First-principles data

crystal	space group	case	theory	remark	result	observed
Sr2ZrTiO6	Fm-3m, No. 225	-	DFT (PBEsol)	-	ΔH_f -3.3 eV atom⁻¹	-
α-MgCl2	-	2D slab, layer count 2	PBE+D3(BJ)	-	energy of cleavage 0.2 J m-2	-
Ge3SSeTe	P3m1, No. 156	(11-20)-oriented surface, d_slab = 4.0 Å	DFT (PBEsol)	-	average nearest-neighbor distance ⟨d_NN⟩ 2.525 Å; slab thickness d between the centres of the outermost atoms 2.358 Å; smallest interatomic separation 2.413 Å	-
chalcopyrite CuGaSe2	I-42d	neutral Cu interstitial, 32-atom cell, from the pure elements	DFT (PBEsol)	doubtful: it includes the strain energy of another functional's geometry	energy of formation 2.1 eV	-
Ga4P2AsSb	R3m, No. 160	(11-20)-oriented surface, d_slab = 8.0 Å	DFT (r2SCAN)	doubtful: it includes the strain energy of another functional's geometry	surface energy 0.6 J m-2	-
MnP-type NiSi	Pnma, No. 62	(0 0 1)-oriented surface, d_slab = 8.5 Å	DFT (r2SCAN)	-	surface energy 2.1 J m-2	-
SrSi	Cmcm	-	DFT-LDA	doubtful	average Fermi velocity 3.503 10⁵ m/s	-
Pd2Ni3	C2/m, No. 12	(0 0 1)-oriented surface, d_slab = 10.9 Å	DFT (PBE)	-	density of states within about 0.2 eV of the Fermi energy 1.584 states/eV per atom; spin polarisation near the Fermi level -78.75 %; largest single-site spin moment (m_max) 0.870 μ_B	-
RuS2	Pnnm, No. 58	(1 0 0)-oriented surface, d_slab = 9.0 Å	DFT (PBEsol)	-	work function φ 5.0 eV	-
Ta2CN	P3m1, No. 156	V_C^{0}, 36-atom supercell	DFT (PBE)	-	density of states within about 0.4 eV of the Fermi energy 0.498 states/eV per atom	-
NiMg	Pm-3m, No. 221	-	DFT (PBEsol)	-	cell volume per atom 14 A^3/atom	-
chalcopyrite MgSiN2	I-42d, No. 122	(1 1 0)-oriented surface, d_slab = 9.8 Å	PBE0@PBE	-	EA 2.0 eV	-
TaMoS2Se2	P-6m2, No. 187	V_Se^{0}, 24-atom simulation cell, with respect to the elemental phases	PBE+D3(BJ)	-	energy of formation 3.1 eV	-
Ti2ZrS6	P-3m1, No. 164	Zr_Ti^{0}, 36-atom simulation cell, with respect to the elemental phases	PBE+D3(BJ)	-	energy of formation -0.7 eV	-
Zn4SnSiO8	F-43m, No. 216	-	DFT (PBEsol)	-	conduction-band effective mass 0.24 m_0	-
W2Mo	Fmmm, No. 69	(0 0 1)-oriented surface, d_slab = 6.7 Å	EAM (force field)	-	surface energy 2.7 J m-2	-
GaAl4P5	Cm, No. 8	P_Al^{0} (site 2 of 4), 30-atom supercell	HSEsol	-	calculated largest gap near E_F 1.126 eV; calculated E_LUMO − E_HOMO 0.264 eV	-
Cu2CdTiS4	I-42m, No. 121	(1 0 0)-oriented surface, d_slab = 13.6 Å	HSE06+D3(BJ)	-	EA 5.7 eV	-
insoluble anhydrite (CaSO4)	-	(0 0 1)-oriented surface, d_slab = 14.0 Å	DFT (PBEsol)	-	surface energy 0.4 J m-2	-
ScAlO3	R3c	-	DFT (PBEsol)	-	ΔH_f -3.3 eV atom⁻¹	-
GaInAsSb	P3m1, No. 156	(11-20)-oriented surface, d_slab = 8.7 Å	DFT (PBE)	-	average nearest-neighbor distance ⟨d_NN⟩ 2.570 Å; slab thickness d between the centres of the outermost atoms 7.136 Å; smallest interatomic separation 2.439 Å	-
ferroelectric LiTaO3	R3c	-	DFT (PBE)	-	shear modulus (VRH average) 84.53 GPa; Hill Young's modulus E_H 206.3 GPa; elastic modulus C11 222.8 GPa; elastic modulus C12 49.99 GPa; elastic modulus C13 77.15 GPa; elastic modulus C33 259.3 GPa	shear modulus = 92.02 GPa (trigonal, 298 K, Hill average of measured adiabatic single-crystal elastic constants), Young's modulus = 200 GPa (approximate value), C11 = 228 GPa (single crystal), C12 = 47 GPa (trigonal, single crystal, constant electric field), C13 = 80 GPa (trigonal, single crystal, constant electric field), C33 = 278.1 GPa (single crystal, 298 K, constant electric field)
LaRu2Cd2B	P4/mmm, No. 123	-	DFT (PBE)	-	density of states within about 0.4 eV of the Fermi energy 0.659 states/eV per atom	-
SiGe	R3m, No. 160	-	DFT (PBEsol)	-	calculated largest gap near E_F 0.385 eV; calculated E_LUMO − E_HOMO 0.385 eV	Si0.5Ge0.5 (alloy, amorphous): optical gap = 1.45 eV (film, hydrogenated a-Si,Ge:H, about 50 at.% Ge, glow discharge, Tauc plot)